DFT results

We ran DFT (r2SCAN) on substitution of Si by C at the coincidence interface formed by the Si-terminated (111) surface of NiSi2 and the Ta-terminated (0001) surface of WC-type TaN (solute on the most open Si site, one per 0.88 nm², 7:12 cell match, 10.9° rotation, TaN strain -1% and -1%) (remark: not checked against measurements; an idealized interface, with no sites tried inside the TaN) and found that its segregation energy from its most stable form, off the lattice sites beside an empty Si site, in bulk NiSi2 (negative if bound) is -0.91 eV.
We ran DFT (PBEsol) on C replacing Si at the NiSi2(111)/α-quartz SiO2(0001) coincidence interface (Si-terminated NiSi2, O-terminated SiO2) (0.88 nm² of interface per solute atom, surface cell ratio 7:4, relative rotation 19.1°, residual SiO2 strain 2.4% / 2.4%) (remark: not checked against measurements; an idealized interface, with no sites tried inside the SiO2; the partner has distorted) and found that its segregation energy from its most stable form, off the lattice sites beside an empty Si site, in bulk NiSi2 (negative if bound) (most stable site) is -2.50 eV.
When C on a Si site at the Si-terminated NiSi2(111)/Ti-terminated TiN(111) coincidence interface (0.88 nm² of interface per solute atom, surface cell ratio 7:12, relative rotation 10.9°, residual TiN strain -2.8% / -2.8%) is calculated with RPBE (remark: not checked against measurements; an idealized interface, with no sites tried inside the TiN), the segregation energy from its most stable form, off the lattice sites beside an empty Si site, in bulk NiSi2 (negative if bound) (most stable site) is -1.98 eV.
We ran DFT (PBEsol) on Ta replacing Si at the Σ5 (310) symmetric tilt boundary about [001] in fluorite-structured NiSi2 (solute coverage of one atom per 0.92 nm²) (remark: not checked against measurements; the solute relaxes over 1 Å off that site) and found that its segregation energy from its most stable form, off the lattice sites beside an empty Si site, in bulk NiSi2 (negative if bound) (most stable site) is -1.16 eV.